When FeNi6 (space group Immm, no. 71) is calculated with PBEsol+DMFT, the highest long-lived on-site d-electron moment in the paramagnetic (PM) phase is 2.314 Bohr magnetons and the largest instantaneous d-shell moment m_inst is 2.633 Bohr magnetons.

We ran r2SCAN+SOC on a neutral Te-on-Y antisite (next to 3 Se and 3 Te) in Y8ZnTe4Se3 (space group R-3m, no. 166) (periodic cell with 32 atoms) and found that its density of electronic states g(E) within roughly 0.4 eV on either side of the Fermi level is 0.338 states/eV per atom.

When Au substituting for Pd in PdF4 (space group I41md) (1 in 8) is calculated with r2SCAN+D3(BJ)-ATM, the energy of substitution is 2.1 eV.

When the (100) surface of Fe4Co3 (space group I4/mmm) (5.6 Å film) is calculated with HSE06 hybrid DFT, the computed electronic band gap is 0.0 eV.

When Ru2Co2NiAl5 (space group R-3m, no. 166) is calculated with r2SCAN meta-GGA, the B_0 is 204 GPa.

We ran DFT-LDA on an isolated sheet of diphosphorus trisulfide (space group Pmn2_1, no. 31) (4L) and found that its EA is 3.8 eV.

We ran DFT-LDA on InAu3Sn (space group Pmmn) and found that its computed electronic band gap is 0.0 eV.

When Bi substituting for Sn (site 2 of 2) in MgHgSn2P4 (space group I-4) (1 in 8) is calculated with r2SCAN meta-GGA, the computed widest band gap in the vicinity of the Fermi level is 0.330 eV and the computed highest occupied to lowest unoccupied eigenvalue gap is 0.000 eV.

When the (100) surface of Mg5STe4 (space group I-4m2) (6.7 Å film) is calculated with mBEEF (remark: doubtful: the cells may differ in a second way, such as a distortion that only some of them made, so their differences needn't come from the stated change), the EA is 3.2 eV.

When BaCuGa2 (space group Cmcm) is calculated with r2SCAN meta-GGA, the Debye temperature (elastic) is 251.4 K.

We ran GW (G₀W₀@r2SCAN) on Br substituting for S in RbAuZnS2 (space group C2/m) (1 in 12) (remark: doubtful) and found that its computed widest band gap in the vicinity of the Fermi level is 1.199 eV.

We ran r2SCAN meta-GGA on Sc5GeSeS4 (space group C2/m, no. 12) and found that its volume is 20 Å³/atom.

When a neutral S vacancy (site 1 of 4) in Zr2TiVS8 (space group P-3m1, no. 164) (periodic cell with 36 atoms) is calculated with r2SCAN+D3(BJ), the computed highest occupied to lowest unoccupied eigenvalue gap is 0.000 eV.

When MnCoGe(10-10) (space group P6_3/mmc, no. 194) (slab thickness = 3.5 Å) is calculated with PBEsol+SOC, the γ_surf is 2.1 J m-2.

When the neutral N interstitial in FeSb4 (space group C222_1, no. 20) (periodic cell with 30 atoms) is calculated with r2SCAN+rVV10, the net magnetic moment of the simulation cell (spin only) is 1 Bohr magnetons and the maximum local spin moment is 1.444 Bohr magnetons.

We ran TM on La2AgZn4Ge3 (space group C222, no. 21) and found that its density of electronic states g(E) within roughly 0.4 eV on either side of the Fermi level is 0.298 states/eV per atom.

We ran DFT-LDA on a neutral Mg vacancy (14-fold site) in CaMg6Cu6 (space group P6/mmm, no. 191) (supercell size: 39 atoms, reference: pure elements) (remark: doubtful: it includes the strain energy of another functional's geometry) and found that its defect formation enthalpy ΔH_f is 0.2 eV.

We ran r2SCAN+D3(BJ) on a Ta dopant on an In site (6-fold site) in In3Se4 (space group R-3m, no. 166) (8.33% Ta doping) and found that its density of electronic states g(E) within roughly 0.4 eV on either side of the Fermi level is 0.335 states/eV per atom.

When a Ta dopant on an Y site (site 2 of 2) in yttrium indate (space group P6_3cm, no. 185) (1 in every 6 substituted) is calculated with MN15-L (remark: doubtful: the moment doesn't fit the electron count, so bands are partly filled on this k-mesh), the net magnetic moment of the simulation cell (spin only) is 1.875 Bohr magnetons and the maximum local spin moment is 0.122 Bohr magnetons.

When a Rh dopant on a Ga site (site 2 of 2) in CaGa4O7 (space group C2/c, no. 15) (1 in every 8 substituted) is calculated with MACE-MPA-0 (machine-learned potential), the energy of substitution is 5.3 eV.

When PdSi (Pnma) is measured, the formation enthalpy is -57.7 kJ/mol (298 K). When orthorhombic palladium monosilicide is calculated with PET-OMat-S (machine-learned potential), the formation energy is -0.5 eV atom⁻¹.

We ran MACE-MPA-0 (machine-learned potential) on YAgTeSe (space group P2/m) and found that its volume is 27 Å³/atom.

We ran HSE06 hybrid DFT on wolframite-type GaTaO4 (space group P2/c) and found that its computed direct band gap is 5.413 eV.

When β-YF3-type ytterbium(III) fluoride(010) (slab thickness = 16.9 Å) is calculated with SCAN+rVV10, the γ_surf is 0.8 J m-2.